## pristine surface of amorphous InGaZnO4, C atom (in C4H12HfN2; bonded to 3 H and N; one of 4 alike) of the adsorbed product of the step Hf(NMe2)3* → Hf(NMe2)2* + NMe2* (earlier: Hf(NMe2)4 dissociates at its bond to NMe2), coverage 0.86 per nm²
r2SCAN ΔSCF on r2SCAN+rVV10 geometries results
remark: its lab check passed, but had no case like this; one small patch, and a learned potential made the glass; the product may have lower forms
C 1s BE (vs. E_vac of the adsorbate-free surface, one-point calibration to experiment): 291.09 eV

## Ge in Fd-3m, Ge-site S impurity at the 90-degree Shockley partial dislocation, Burgers vector 1/6⟨112⟩, line along ⟨110⟩, glide plane (111), core structure: glide set, with the double-period reconstruction, one defect per 16.1 Å of line
r2SCAN results
remark: not checked against measurements
charge transition level ε(+2/+1) in the bulk, relative to the VBM: 0.09 eV
charge transition level ε(+1/0) in the bulk, relative to the VBM: 0.31 eV

## a-SiO2 with OH coverage of 4.1 nm⁻², C atom (in C3H9OSi; bonded to 3 H and Si) of the adsorbed product of the step O-H* + SiHMe(OEt)2 → O-SiHMe(OEt)* + EtOH, coverage 0.69 per nm²
r2SCAN+rVV10 results
remark: one small patch, and a learned potential made the glass; the surface is metastable, as it has a lower form; the product may have lower forms
C-H bond distance: 1.09 Å
C-Si bond distance: 1.84 Å
perpendicular height above the outermost heavy atom of the adsorbate-free substrate: 1.7 Å

## rearranged form of amorphous HfO2 with F, then modified (O replaced by 2 F: 1.7 per nm²), recoil ejection of HfF from the surface, kick along the outward normal to the group HfF as a whole, which has 1 Hf-O and 6 Hf-F bonds to the surface and whose Hf lies 1.76 Å below the highest atom, 1.19 nm² cell at 0 K, one trajectory after a recoil of 16.27 eV, the departing fragment being the kicked atoms with any ligands that hung on them, less any that have broken away
r2SCAN molecular dynamics results
remark: may be off, as the trajectory didn't conserve energy well; a learned potential made the glass
rise of the departing fragment at 14.39 fs: 0.56 Å
rise of the departing fragment at 28.76 fs: 1.08 Å
rise of the departing fragment at 43.95 fs: 1.56 Å
rise of the departing fragment at 63.66 fs: 2.04 Å
rise of the departing fragment at 88.55 fs: 2.53 Å
rise of the departing fragment at 115.1 fs: 3.01 Å